Calculated properties

1. Tl3HSe2O8 (C2/m, monoclinic): DFT (r2SCAN) hole mass 9° off the bc-plane normal 2.3 m₀, b-axis hole mass mh,b 2.6 m₀, hole band mass in a direction inclined at 9° to [001] 3.7 m₀
2. Rb4ScPu3Se8 (R-3m, rhombohedral): r2SCAN+rVV10 effective hole mass parallel to the ab plane 41 m₀
3. Ti3O3N2 (Cm, monoclinic): DFT (r2SCAN) b-axis hole mass mh,b 1.4 m₀, hole mass 6° off the ab-plane normal 2.0 m₀, effective hole mass along a direction 6° from the a axis 4.2 m₀
4. MgNb2Rh3Bi3 (Cc, monoclinic): DFT (r2SCAN) hole band mass in a direction inclined at 7° to [001] 1.1 m₀, b-axis hole mass mh,b 5.7 m₀, hole mass 7° off the bc-plane normal 7.7 m₀
5. xenon fluoride nitrate (P21/c, monoclinic): r2SCAN+rVV10 hole mass 5° off the ab-plane normal 7.2 m₀, b-axis hole mass mh,b 7.3 m₀, effective hole mass along a direction 5° from the a axis 38 m₀
6. K2SrZrSe4 (P2/m, monoclinic): r2SCAN+rVV10 b-axis hole mass mh,b 0.28 m₀, effective hole mass along a direction 2° from the a axis 0.89 m₀, hole mass 2° off the ab-plane normal 2.5 m₀
7. Al2Te2O7 (C2/c, monoclinic): DFT (r2SCAN) hole effective mass at 16° from [10−1] 0.44 m₀, hole effective mass at 9° from [101] 8.5 m₀, b-axis hole mass mh,b 21 m₀
8. Ca2BiSbO6 (R3): DFT (r2SCAN) effective hole mass parallel to the ab plane 2.8 m₀, hole mass parallel to the c-axis 1.5 m₀
9. potassium dicyanamide (P21/c, monoclinic): DFT (r2SCAN) mh* along a 6.4 m₀
10. AuSbSe2 (R-3m): r2SCAN+rVV10 effective hole mass parallel to the ab plane 0.76 m₀, hole mass parallel to the c-axis 0.47 m₀
11. CoGaIO6 (P-31c, trigonal): DFT (r2SCAN) effective hole mass parallel to the ab plane 9.6 m₀
12. Ba6Co11Ga2O26 (P-3m1, trigonal): r2SCAN+U effective hole mass parallel to the ab plane 8.9 m₀
13. Sr3Th2ZrP6 (C2/m, monoclinic): r2SCAN+rVV10 mh* along a 0.39 m₀, b-axis hole mass mh,b 0.39 m₀, out-of-plane hole effective mass (⊥ ab) 0.75 m₀
14. NaLi2BiBr6 (R3, rhombohedral): r2SCAN+rVV10 effective hole mass parallel to the ab plane 2.0 m₀, hole mass parallel to the c-axis 2.3 m₀
15. Er2WO6 (P2/c, monoclinic): DFT (r2SCAN) hole effective mass at 2° from [10−1] 3.4 m₀, hole effective mass at 25° from [101] 6.5 m₀, b-axis hole mass mh,b 7.0 m₀
16. CsBr2 (I4/mmm, tetragonal): r2SCAN+rVV10 effective hole mass parallel to the ab plane 8.2 m₀, hole mass parallel to the c-axis 0.37 m₀
17. RbKPdCl4 (Pmmm, orthorhombic): r2SCAN+rVV10 mh* along a 1.4 m₀, b-axis hole mass mh,b 18 m₀
18. VOF2 (P1): r2SCAN+U effective hole mass along a direction 6° from the a axis 2.5 m₀, effective mass of holes at 6° to the ac-plane normal 11 m₀
19. CsRbTl2Cl8 (I-4, tetragonal): r2SCAN+rVV10 effective hole mass parallel to the ab plane 11 m₀, hole mass parallel to the c-axis 27 m₀
20. K3LaP2S8 (P21/c): r2SCAN+rVV10 hole effective mass at 2° from [10−1] 0.53 m₀, [101] hole mass 2.9 m₀, b-axis hole mass mh,b 22 m₀
21. Y3AlTiS7 (P63): DFT (r2SCAN) hole mass parallel to the c-axis 0.34 m₀
22. Zn2GeSiN4 (I-42m, tetragonal): DFT (r2SCAN) effective hole mass parallel to the ab plane 1.0 m₀, hole mass parallel to the c-axis 19 m₀
23. K3Tl3PtO8 (R-3m): DFT (r2SCAN) effective hole mass parallel to the ab plane 1.5 m₀, hole mass parallel to the c-axis 7.6 m₀
24. Rb2LiPSe4 (Fddd, orthorhombic): r2SCAN+rVV10 b-axis hole mass mh,b 0.99 m₀, mh* along a 1.2 m₀, hole mass parallel to the c-axis 3.7 m₀
25. TlHgO(PO4) (C2/c, monoclinic): DFT (r2SCAN) b-axis hole mass mh,b 0.95 m₀, hole mass 9° off the ab-plane normal 1.8 m₀, effective hole mass along a direction 9° from the a axis 2.3 m₀
26. Rb2Bi2USe6 (C2/m, monoclinic): r2SCAN+rVV10 mh* along a 7.2 m₀, out-of-plane hole effective mass (⊥ ab) 40 m₀
27. TlBa2NpO6 (C2/m, monoclinic): DFT (r2SCAN) b-axis hole mass mh,b 1.7 m₀, hole mass 5° off the ab-plane normal 1.8 m₀, effective hole mass along a direction 5° from the a axis 8.7 m₀
28. K5SiO4(OH) (C2/m, monoclinic): DFT (r2SCAN) hole mass 25° off the bc-plane normal 8.2 m₀, [10−1] hole mass 17 m₀, b-axis hole mass mh,b 25 m₀
29. HgCrSeO6 (C2, monoclinic): DFT (r2SCAN) b-axis hole mass mh,b 4.6 m₀, hole effective mass at 16° from [101] 5.2 m₀, hole effective mass at 15° from [10−1] 37 m₀
30. K2HgNpCl6 (R3): r2SCAN+rVV10 effective hole mass parallel to the ab plane 5.7 m₀, hole mass parallel to the c-axis 3.7 m₀
31. La4N2TeSe2 (C2/m, monoclinic): r2SCAN+rVV10 hole mass 28° off the ab-plane normal 0.43 m₀, b-axis hole mass mh,b 2.7 m₀, hole effective mass at 8° from [10−1] 10 m₀
32. RaLaCuS3 (Cmcm, orthorhombic): r2SCAN+rVV10 mh* along a 1.1 m₀, b-axis hole mass mh,b 2.0 m₀, hole mass parallel to the c-axis 2.5 m₀